First-principles data

According to r2SCAN+rVV10, HfO2 (polar orthorhombic Pca2₁) doped with Sr on 3.12% of the cation sublattice and charge-balanced by vacancies on 1.56% of O sites (film orientation (001), biaxial strain -3%, alloy model: one Hf31SrO63 SQS, domain state: single, tensor axes: 1 = long axis, 3 = P direction from the fluorite reference) (remark: not checked against measurements; functionals disagree widely) has a piezoelectric strain coefficient d33,f of a clamped thin film, normal to the film plane of -1.45 pm/V. At the DFT (LDA) level, HfO2 (polar orthorhombic Pca2₁) doped with Ca on 3.12% of the cation sublattice and charge-balanced by vacancies on 1.56% of O sites (film orientation (111), biaxial strain -2%, alloy model: one Hf31CaO63 SQS, domain state: single, tensor axes: 1 = long axis, 3 = P direction from the fluorite reference) (remark: not checked against measurements) shows a piezoelectric strain coefficient d33,f of a clamped thin film, normal to the film plane of -2.71 pm/V. At the DFT (LDA) level, polar orthorhombic (Pca21) Hf0.5Zr0.5O2 with Gd on 6.25% of the cation sites and compensating vacancies on 1.56% of the O sites ((001) film at -3% biaxial strain, one quasi-random Hf15Zr15Gd2O63 cell, single domain, axis 1 the long one and 3 along the polarization as counted from fluorite) (remark: not checked against measurements; functionals disagree widely) shows a piezoelectric strain coefficient d33,f of a clamped thin film, normal to the film plane of -2.45 pm/V. According to DFT-PBEsol, polar orthorhombic (Pca21) ZrO2 with Yb on 12.5% of the cation sites and compensating vacancies on 3.12% of the O sites (stress-free, one quasi-random Zr28Yb4O62 cell, single domain, axis 1 the long one and 3 along the polarization as counted from fluorite) (remark: not checked against measurements; functionals disagree widely) has a d33,f piezo coefficient of a clamped thin film (c-axis direction) of -1.17 pm/V. According to DFT-PBEsol, o-HfO2 (Pca2₁, polar) ((111) film, equibiaxial strain 0%, single domain, long axis labelled 1, polarization axis labelled 3 with its sense taken from the fluorite parent) (remark: not checked against measurements) has a piezoelectric strain coefficient d33,f of a clamped thin film, normal to the film plane of -1.74 pm/V. According to DFT (r2SCAN), o-Hf0.5Zr0.5O2 (Pca2₁, polar) (film orientation (111), biaxial strain +1%, alloy model: one Hf16Zr16O64 SQS, domain state: single, tensor axes: 1 = long axis, 3 = P direction from the fluorite reference) (remark: not checked against measurements) has a piezoelectric strain coefficient d33,f of a clamped thin film, normal to the film plane of -2.01 pm/V. According to DFT (LDA), B-doped wurtzite AlN with B on 8.33% of cation sites ((0001) film, +3% biaxial strain, one Al44B4N48 SQS, single-domain) (remark: the same calculation in r2SCAN+rVV10 missed its lab check) has a piezoelectric strain coefficient d33,f of a clamped thin film, normal to the film plane of 8.11 pm/V. At the r2SCAN+rVV10 level, HfO2 (polar orthorhombic Pca2₁) doped with Gd on 12.5% of the cation sublattice and charge-balanced by vacancies on 3.12% of O sites (film orientation (001), biaxial strain +2%, alloy model: one Hf28Gd4O62 SQS, domain state: single, tensor axes: 1 = long axis, 3 = P direction from the fluorite reference) (remark: not checked against measurements) shows a piezoelectric strain coefficient d33,f of a clamped thin film, normal to the film plane of -9.23 pm/V. According to r2SCAN+rVV10, polar orthorhombic Hf0.5Zr0.5O2 (No. 29) with 3.12% of the anions replaced by N and 1.56% of the O sites vacant to balance charge (film orientation (001), biaxial strain 0%, alloy model: one Hf16Zr16O61N2 SQS, domain state: single, tensor axes: 1 = long axis, 3 = P direction from the fluorite reference) (remark: not checked against measurements) has a piezoelectric strain coefficient d33,f of a clamped thin film, normal to the film plane of -2.88 pm/V. At the r2SCAN+rVV10 level, polar orthorhombic (Pca21) ZrO2 with Ce on 6.25% of the cation sites ((111) film at +1% biaxial strain, one quasi-random Zr30Ce2O64 cell, single domain, axis 1 the long one and 3 along the polarization as counted from fluorite) (remark: not checked against measurements) shows a piezoelectric strain coefficient d33,f of a clamped thin film, normal to the film plane of -2.30 pm/V. According to r2SCAN+rVV10, (Ca, Si)-codoped w-AlN with Ca on 8.33% and Si on 8.33% of cation sites ((0001) film, -1% biaxial strain, one Al40Ca4Si4N48 SQS, single-domain) (remark: this method missed its lab check) has a piezoelectric strain coefficient d33,f of a clamped thin film, normal to the film plane of 3.71 pm/V. According to DFT (LDA), (Ca, Hf)-codoped w-AlN with Ca on 16.7% and Hf on 16.7% of cation sites ((0001) film, 0% biaxial strain, one Al32Ca8Hf8N48 SQS, single-domain) (remark: the same calculation in r2SCAN+rVV10 missed its lab check) has a piezoelectric strain coefficient d33,f of a clamped thin film, normal to the film plane of 9.42 pm/V. According to DFT-PBEsol, polar orthorhombic (Pca21) Hf0.5Zr0.5O2 with Mg on 3.12% of the cation sites and compensating vacancies on 1.56% of the O sites ((001) film at -3% biaxial strain, one quasi-random Zr16Hf15MgO63 cell, single domain, axis 1 the long one and 3 along the polarization as counted from fluorite) (remark: not checked against measurements; functionals disagree widely) has a piezoelectric strain coefficient d33,f of a clamped thin film, normal to the film plane of -0.46 pm/V. At the DFT (LDA) level, La-doped wurtzite Al0.67Sc0.33N with La on 8.33% of cation sites ((0001) film, +1% biaxial strain, one Al28Sc16La4N48 SQS, single-domain) (remark: the same calculation in r2SCAN+rVV10 missed its lab check) shows a piezoelectric strain coefficient d33,f of a clamped thin film, normal to the film plane of 15.75 pm/V. According to DFT (r2SCAN), Hf0.5Zr0.5O2 (polar orthorhombic Pca2₁) doped with Y on 12.5% of the cation sublattice and charge-balanced by vacancies on 3.12% of O sites (film orientation (111), biaxial strain +2%, alloy model: one Hf14Zr14Y4O62 SQS, domain state: single, tensor axes: 1 = long axis, 3 = P direction from the fluorite reference) (remark: not checked against measurements; the polar phase is strongly distorted) has a piezoelectric strain coefficient d33,f of a clamped thin film, normal to the film plane of 6.08 pm/V. According to DFT-PBEsol, Gd-doped wurtzite GaN with Gd on 33.3% of cation sites ((0001) film, 0% biaxial strain, one Ga32Gd16N48 SQS, single-domain) (remark: the same calculation in r2SCAN+rVV10 missed its lab check) has a piezoelectric strain coefficient d33,f of a clamped thin film, normal to the film plane of 7.72 pm/V. According to r2SCAN+rVV10, wurtzite AlN with Mg on 16.7% of the cation sites and Si on 16.7% of the cation sites ((0001) film at 0% biaxial strain, one quasi-random Al32Mg8Si8N48 cell, single domain) (remark: this method missed its lab check) has a piezoelectric strain coefficient d33,f of a clamped thin film, normal to the film plane of 4.16 pm/V. According to r2SCAN+rVV10, La-doped wurtzite Al0.75Sc0.25N with La on 8.33% of cation sites ((0001) film, +2% biaxial strain, one Al32Sc12La4N48 SQS, single-domain) (remark: this method missed its lab check) has a piezoelectric strain coefficient d33,f of a clamped thin film, normal to the film plane of 13.81 pm/V. According to r2SCAN+rVV10, Hf0.5Zr0.5O2 (polar orthorhombic Pca2₁) doped with Y on 6.25% of the cation sublattice and charge-balanced by vacancies on 1.56% of O sites (film orientation (001), biaxial strain -3%, alloy model: one Hf15Zr15Y2O63 SQS, domain state: single, tensor axes: 1 = long axis, 3 = P direction from the fluorite reference) (remark: not checked against measurements; functionals disagree widely) has a piezoelectric strain coefficient d33,f of a clamped thin film, normal to the film plane of -1.55 pm/V. At the DFT (LDA) level, O-deficient orthorhombic Pca2_1 ZrO2 with uncompensated vacancies on 1.56% of the O sites (single-domain (111)-oriented film, 0% biaxial strain, Zr32O63 supercell, axis 1 along the long axis, axis 3 along the polarization referenced to fluorite) (remark: not checked against measurements) shows a piezoelectric strain coefficient d33,f of a clamped thin film, normal to the film plane of -1.90 pm/V. At the r2SCAN+rVV10 level, Y-doped wurtzite Al0.75Sc0.25N with Y on 8.33% of cation sites ((0001) film, -1% biaxial strain, one Al32Sc12Y4N48 SQS, single-domain) (remark: this method missed its lab check) shows a piezoelectric strain coefficient d33,f of a clamped thin film, normal to the film plane of 8.72 pm/V. At the r2SCAN+rVV10 level, ZrO2 (polar orthorhombic Pca2₁) doped with Sb on 18.8% of the cation sublattice and charge-balanced by vacancies on 4.69% of O sites (mechanically free, single Zr26Sb6O61 SQS, monodomain, long axis as 1, polarization as 3, sign of P taken from the fluorite reference) (remark: not checked against measurements) shows a d33,f piezo coefficient of a clamped thin film (c-axis direction) of -3.26 pm/V. According to DFT (r2SCAN), ZrO2 (polar orthorhombic Pca2₁) doped with Mg on 3.12% of the cation sublattice and charge-balanced by vacancies on 1.56% of O sites (film orientation (111), biaxial strain +3%, alloy model: one Zr31MgO63 SQS, domain state: single, tensor axes: 1 = long axis, 3 = P direction from the fluorite reference) (remark: not checked against measurements; the polar phase is strongly distorted) has a piezoelectric strain coefficient d33,f of a clamped thin film, normal to the film plane of 9.14 pm/V. At the DFT (LDA) level, polar orthorhombic ZrO2 (space group 29) with a cation-site Ti fraction of 6.25% (film orientation (001), biaxial strain +3%, alloy model: one Zr30Ti2O64 SQS, domain state: single, tensor axes: 1 = long axis, 3 = P direction from the fluorite reference) (remark: not checked against measurements) shows a piezoelectric strain coefficient d33,f of a clamped thin film, normal to the film plane of -7.91 pm/V.